Simulation summary

zinc-blende GaAs, nearest-neighbor As_Ga–Vac_Ga pair, μ_tot(q = 0) = 1 μB, μ_tot(q = -1) = 0 μB
functional: HSE
remark: from an extrapolated curve; such barriers missed their lab check, and real ones can be far lower
electron capture barrier Eb (classical, CCD, initial charge state q = 0): 0.48 eV
Marcus-theory energy barrier to electron capture, initial charge 0: 1.06 eV
classical hole capture barrier at charge -1 from the configuration coordinate diagram: 0.09 eV
Marcus-theory energy barrier to hole capture, initial charge -1: 0.03 eV